ZrSiO4 (space group I41/amd), La on Zr's site next to N on O's site, charge 0, spin 1, about Cs symmetry, nucleus: Zr with 7 O at 2.05 to 2.30 Å and 1 N at 2.29 Å, 2.29 Å from the atom with the most spin by r²SCAN on HSE06 geometries (remark: the ground state is unsure) => CQ(⁹¹Zr) -20.5 MHz, ∫(ρ↑ − ρ↓) dV over the atom's Voronoi cell -0.022 electrons
monoclinic zirconia, C–Al defect pair (C(O)–Al(Zr)), charge +2, spin 1/2, on the O site with 3 Zr at a mean 2.09 Å, about C1 symmetry, nucleus: Zr with 7 O at 2.03 to 2.36 Å, 3.41 Å from the atom with the most spin by PBEsol on HSE06 geometries => CQ(⁹¹Zr) -37.2 MHz, ∫(ρ↑ − ρ↓) dV over the atom's Voronoi cell 0.014 electrons
ordered Hf0.5Zr0.5O2 (space group Pc), Y–W defect pair (Y(Zr)–W(Hf)), polar orthorhombic phase, Hf and Zr in alternate (001) planes, charge -1, spin 1, about C1 symmetry, nucleus: Zr with 7 O at 2.04 to 2.25 Å, 3.44 Å from the atom with the most spin by HSE06 hybrid DFT (remark: not checked against measurements) => CQ(⁹¹Zr) 17.0 MHz, η 0.82
monoclinic hafnium oxide, vacancy–Zr defect pair (V(O)–Zr(Hf)), charge +1, spin 1/2, on the O site with 3 Hf at a mean 2.08 Å, about C1 symmetry, nucleus: Zr with 6 O at 2.03 to 2.24 Å, part of the defect and with the most spin by PBEsol on HSE06 geometries => CQ(⁹¹Zr) -55.2 MHz, ∫(ρ↑ − ρ↓) dV over the atom's Voronoi cell 0.279 electrons